Computed values

## GeH$_4$ on aminated monoclinic HfO$_2$(001) bearing 3.8 nm⁻² bridging NH$_2$ and 3.8 nm⁻² bridging OH, coverage 0.95 per nm², intact
ωB97M-V//r2SCAN+rVV10 results
remark: not checked against measurements; the surface is metastable, as it has a lower form
binding energy to the surface (negative if bound): -0.37 eV

## H$_2$O$_2$/Pd(111), clean surface, coverage 0.95 per nm², intact
vdW-DF2 results
remark: the same calculation in r2SCAN+rVV10 missed its lab check; at best metastable, as a reacted form is lower in r2SCAN+rVV10
binding energy to the surface (negative if bound): -0.38 eV

## GaMe3 adsorbed on a free monolayer of MoSe2, coverage 0.66 per nm², intact
RPBE-D3//r2SCAN+rVV10 results
remark: not checked against measurements
binding energy to the surface (negative if bound): -0.57 eV

## C$_2$H$_4$/β-Si$_3$N$_4$(0001) (clean surface), coverage 0.67 per nm², intact
HSE06-D3//r2SCAN+rVV10 results
remark: not checked against measurements; the surface is metastable, as it has a lower form
binding energy to the surface (negative if bound): -2.87 eV

## W(CH3)6 adsorbed on Si-terminated tetragonal WSi2(112) precovered with 14.5 Si per nm², 1.24 nm² cell
rev-vdW-DF2 results
remark: this method missed its lab check on clean surfaces; an adsorbed state may be short-lived; the search may have missed a lower arrangement of the layer
ΔE$_{ads}$ (negative for stable adsorption): -0.69 eV

## H$_2$ adsorbate on Ru(0001) with a preadsorbed Me-amd density of 3.1 nm⁻², 1.59 nm² cell, Me-amd: N,N'-dimethylacetamidinate
optB88-vdW//rev-vdW-DF2 results
remark: the same calculation in rev-vdW-DF2 missed its lab check on clean surfaces; an adsorbed state may be short-lived
ΔE$_{ads}$ (negative for stable adsorption): -0.25 eV

## CF$_4$/Pt(111), clean surface, coverage 0.94 per nm², intact
r2SCAN+rVV10 results
remark: this method missed its lab check
binding energy to the surface (negative if bound): -0.27 eV

## ZnEt2 adsorbed on GaN(0001), with three Cl for every four top Ga atoms, coverage 0.95 per nm², intact
rev-vdW-DF2//r2SCAN+rVV10 results
remark: not checked against measurements; the slab has an unscreened polarization field
binding energy to the surface (negative if bound): -0.40 eV